{"compound": "Ag₃Br₂I (1 1 0) surface", "space_group": "I4/mmm", "system": "film thickness 8.7 Å", "method": "DFT (PBEsol)", "average nearest-neighbour interatomic distance [Å]": 2.808, "film thickness t from the outermost nuclear positions [Å]": 6.382, "shortest interatomic contact [Å]": 2.761}
{"compound": "MoRe (101̄0) surface", "space_group": "R3̄m", "system": "film thickness 4.8 Å", "method": "DFT (PBE)", "average nearest-neighbour interatomic distance [Å]": 2.533, "film thickness t from the outermost nuclear positions [Å]": 3.500, "shortest interatomic contact [Å]": 2.494}
{"compound": "Cs2NF", "space_group": "Imm2", "system": "(100) surface, 3.7 Å film", "method": "DFT (PBEsol)", "average nearest-neighbour interatomic distance [Å]": 2.642, "film thickness t from the outermost nuclear positions [Å]": 1.438, "shortest interatomic contact [Å]": 2.618}
{"compound": "NiO₂ (nickel(IV) oxide)", "space_group": "I4/m", "system": "(1 1 0) slab, film thickness 6.7 Å", "method": "DFT (PBEsol)", "average nearest-neighbour interatomic distance [Å]": 1.835, "film thickness t from the outermost nuclear positions [Å]": 5.742, "shortest interatomic contact [Å]": 1.803}
{"compound": "HfRuTiN₃ (0 1 0) surface", "space_group": "Imm2", "system": "film thickness 8.3 Å", "method": "DFT (PBEsol)", "average nearest-neighbour interatomic distance [Å]": 2.034, "film thickness t from the outermost nuclear positions [Å]": 6.539, "shortest interatomic contact [Å]": 1.961}
{"compound": "MnCoB₄ (1 1 0) surface", "space_group": "Pmm2", "system": "film thickness 7.1 Å", "method": "DFT (PBEsol)", "average nearest-neighbour interatomic distance [Å]": 1.809, "film thickness t from the outermost nuclear positions [Å]": 5.352, "shortest interatomic contact [Å]": 1.681}
{"compound": "HfNiGeSi (0 1 0) surface", "space_group": "P2₁/m", "system": "film thickness 3.7 Å", "method": "DFT (PBEsol)", "average nearest-neighbour interatomic distance [Å]": 2.382, "film thickness t from the outermost nuclear positions [Å]": 2.058, "shortest interatomic contact [Å]": 2.255}
{"compound": "CsRbCl2", "space_group": "P-3m1", "system": "(10-10) surface, 8.0 Å film", "method": "DFT (PBEsol)", "average nearest-neighbour interatomic distance [Å]": 3.198, "film thickness t from the outermost nuclear positions [Å]": 5.947, "shortest interatomic contact [Å]": 3.132}
{"compound": "tetragonal tin monophosphide (1 0 0) surface", "system": "film thickness 5.7 Å", "method": "DFT (PBEsol)", "average nearest-neighbour interatomic distance [Å]": 2.583, "film thickness t from the outermost nuclear positions [Å]": 3.713, "shortest interatomic contact [Å]": 2.556}
{"compound": "vacancy-ordered double perovskite cesium hexachlorotungstate(IV)", "space_group": "Fm3̄m", "system": "(1 1 0) slab, film thickness 10.7 Å", "method": "r2SCAN meta-GGA", "average nearest-neighbour interatomic distance [Å]": 2.645, "film thickness t from the outermost nuclear positions [Å]": 10.57, "shortest interatomic contact [Å]": 2.354}
{"compound": "TiSnO₄ (0 1 0) surface", "space_group": "Cmmm", "system": "film thickness 6.7 Å", "method": "DFT (PBE)", "average nearest-neighbour interatomic distance [Å]": 1.962, "film thickness t from the outermost nuclear positions [Å]": 6.040, "shortest interatomic contact [Å]": 1.852}
{"compound": "WC-type tantalum(IV) carbide (112̄0) surface", "space_group": "P6̄m2", "system": "film thickness 10.6 Å", "method": "DFT (PBEsol)", "average nearest-neighbour interatomic distance [Å]": 2.170, "film thickness t from the outermost nuclear positions [Å]": 8.812, "shortest interatomic contact [Å]": 2.035}
{"compound": "ordered PtGe₀.₅Si₀.₅ (1 0 0) surface", "space_group": "Pmn2₁", "system": "film thickness 7.3 Å", "method": "DFT (PBEsol)", "average nearest-neighbour interatomic distance [Å]": 2.408, "film thickness t from the outermost nuclear positions [Å]": 5.796, "shortest interatomic contact [Å]": 2.345}
{"compound": "Mn₃Sn (0001) surface", "space_group": "P6₃/mmc", "system": "film thickness 6.4 Å", "method": "DFT (PBEsol)", "average nearest-neighbour interatomic distance [Å]": 2.530, "film thickness t from the outermost nuclear positions [Å]": 4.739, "shortest interatomic contact [Å]": 2.481}
{"compound": "ordered Ge₀.₅Si₀.₅CrTe₃", "space_group": "R3", "system": "two-dimensional (2D) nanosheet, 3-layer stack", "method": "PBE+D3(BJ)", "average nearest-neighbour interatomic distance [Å]": 2.554, "separation of the outermost nuclei along the surface normal [Å]": 16.76, "mean interlayer distance [Å]": 6.663}
{"compound": "CrFeCoZn", "space_group": "F-43m", "system": "(110) surface, 8.2 Å film", "method": "DFT (PBEsol)", "remark": "doubtful", "average nearest-neighbour interatomic distance [Å]": 2.366, "film thickness t from the outermost nuclear positions [Å]": 7.076, "shortest interatomic contact [Å]": 2.203}